Simulation summary

NaSe [P63/mmc], on the lattice of NaS by r²SCAN+D4 => density of states within about 0.4 eV of the Fermi level 0.359 states/eV per atom
trigonal Cd2 Rh3 Sb1 [P-3m1, no. 164], in the unit cell of Rh3Zn2Sb by LDA => density of states within about 0.2 eV of the Fermi level 0.593 states/eV per atom
tetragonal TaF4 (tantalum tetrafluoride) [I4/mmm, no. 139], under biaxial strain of -2% in the (001) plane by r²SCAN+D3(BJ) (remark: without LO-TO splitting) => highest zone-center phonon 607 cm-1
Ge5Si3 [Pm] by PBEsol => lowest optical phonon at the zone centre (negative if imaginary) 55.43 cm⁻¹
rhombohedral Fe1 Nb2 V3 [R-3m, no. 166] by MS1 => volume 14 Å³/atom
orthorhombic Ag1 S1 Se2 Sr1 Y1 [Cmcm, no. 63], in the unit cell of BaYAgSSe2 by PBEsol => computed smallest direct gap 1.731 eV
trigonal Os1 V2 [P-3m1, no. 164] by LDA => formation energy -0.4 eV/atom
KTlS [P3m1] by PBEsol => lowest optical phonon at the zone centre (negative if imaginary) 87.30 cm⁻¹, mean electronic relative permittivity 5.750, mean lattice thermal conductivity at 300 K 1.357 W/(m K), lattice thermal conductivity across the c axis at 300 K 1.537 W/(m K), lattice thermal conductivity along the c axis at 300 K 0.997 W/(m K), mean lattice thermal conductivity at 300 K with a single isotope of each element 1.359 W/(m K)
rhombohedral Au1 F1 Rb2 [R-3m, no. 166] by SevenNet-l3i5 (machine-learned potential) => elastic constant C44 7.78 GPa, Poisson's ratio (Hill average) 0.310, longitudinal speed of sound in a polycrystal 2.096 km/s, transverse speed of sound in a polycrystal 1.101 km/s, elastic Debye temperature 113.3 K
Ruddlesden-Popper Sr2MnO4, under biaxial strain of +2.4% in the (100) plane by LDA (remark: not the ground state) => density of states within about 0.2 eV of the Fermi level 0.212 states/eV per atom, spin polarisation near the Fermi level 95.09 %, largest spin moment on one atom 2.566 μB [measured: unstrained Sr2MnO4 (K2NiF4 type, I4/mmm): ordered moment 2.42 μB (for Mn, along c, neutron diffraction)]
SnPb3Se2Te2 [Fmm2] by PET-OMat-S (machine-learned potential) => formation energy -0.4 eV/atom
rhombohedral Cd1 Sb1 Te1 Tl1 [R3m, no. 160] by SCAN (remark: doubtful: it includes the strain energy of another functional's geometry) => formation energy -0.2 eV/atom
orthorhombic Cd3 Se2 Sn1 Te2 [Fmm2, no. 42] by LDA (remark: without LO-TO splitting) => highest zone-center phonon 150 cm-1
orthorhombic Fe2 Hf1 Mn2 P4 Zr1 [C222, no. 21] by AM05 => density of states within about 0.4 eV of the Fermi level 0.644 states/eV per atom, energy of mixing from ZrMnFeP2 and HfMnFeP2 in the I-4m2 structure 0.689 meV/atom
trigonal Mo1 Nb1 Se3 Te1 [P3m1, no. 156] by r²SCAN+rVV10 => lowest optical phonon at the zone centre (negative if imaginary) 22.43 cm⁻¹
tetragonal Al1 Au1 Pd2 [P4/mmm, no. 123] by LDA => elastic constant C13 180.3 GPa, elastic constant C33 234.2 GPa, elastic constant C44 87.74 GPa, Poisson's ratio (Hill average) 0.370, longitudinal speed of sound in a polycrystal 4.649 km/s, transverse speed of sound in a polycrystal 2.109 km/s
rhombohedral Se3 Si1 Zn1 [R-3, no. 148] by LDA (remark: doubtful: it relaxed to a cell whose proportions differ from the given one's by over 8%) => lowest optical phonon at the zone centre (negative if imaginary) 36.87 cm⁻¹
orthorhombic Al1 Ni4 Sc1 [Cmmm, no. 65] by BEEF-vdW => formation energy -0.5 eV/atom
rhombohedral S5 Te2 Zn7 [R3m, no. 160] by HSE06 => computed smallest direct gap 1.146 eV, hole mass (harmonic mean over directions) 0.315 m_e
La2C [P-3m1], on the lattice of Y2C by r²SCAN+D3(BJ)-ATM => resistivity times mean free path, ρλ (in the basal plane) 51.92 10⁻¹⁶ Ω m², resistivity times mean free path, ρλ (along c) 41.38 10⁻¹⁶ Ω m²
monoclinic Ag1 Au1 Ba2 Sb2 [Pc, no. 7] by PET-MAD-S 1.6 (machine-learned potential) => transverse speed of sound in a polycrystal 1.906 km/s, elastic Debye temperature 199.2 K
monoclinic Ca4 Cl5 P1 [C2/m, no. 12], -2% uniaxial deformation along [100] by PBEsol => volume 26 Å³/atom
AgLaCuGa2 [I-4m2] by PBEsol => elastic constant C33 119.2 GPa, elastic constant C44 32.97 GPa, Drude plasma energy (mean over directions) 5.327 eV, Drude plasma energy (in the basal plane) 4.935 eV, Drude plasma energy (along c) 6.036 eV, resistivity times mean free path, ρλ (mean over directions) 11.58 10⁻¹⁶ Ω m²
rhombohedral As1 Mg2 Ni3 [R-3m, no. 166] by HSE06 => density of states within about 0.2 eV of the Fermi level 0.409 states/eV per atom